Computed values

LiYbCd (P-6m2); MACE-MPA-0 (machine-learned potential); bulk modulus B: 23 GPa
Ca2SF2 (P-3m1); r²SCAN; bulk modulus B: 73 GPa
Co5Al (P4/mmm); PET-OMat-S (machine-learned potential); bulk modulus B: 177 GPa
Zr5Zn4Al (P4/mmm); PET-MAD-S 1.6 (machine-learned potential); bulk modulus B: 106 GPa
B8 AlAs; MACE-MPA-0 (machine-learned potential); bulk modulus B: 81 GPa; vs measured: bulk modulus = 73 GPa (NiAs type, high-pressure phase, extrapolated to zero pressure, EDXD)
Sr2In6Ga (P-3m1), on the lattice of Sr2In6Sn; MACE-MPA-0 (machine-learned potential); bulk modulus B: 23 GPa
CaZn (Pm-3m); PBEsol+D3(BJ); bulk modulus B: 43 GPa
V2W5 (C2/m); MACE-MPA-0 (machine-learned potential); bulk modulus B: 322 GPa
V2TiWS8 (Pmm2); r2SCAN+D3(BJ); bulk modulus B: 53 GPa
ScIn3N4 (P-43m); GGA-PBEsol; bulk modulus B: 140 GPa
Sc5AuAg4 (P4/mmm); PET-OMat-S (machine-learned potential); bulk modulus B: 81 GPa
CsCuF6 (R-3); PET-MAD-S 1.6 (machine-learned potential); bulk modulus B: 12 GPa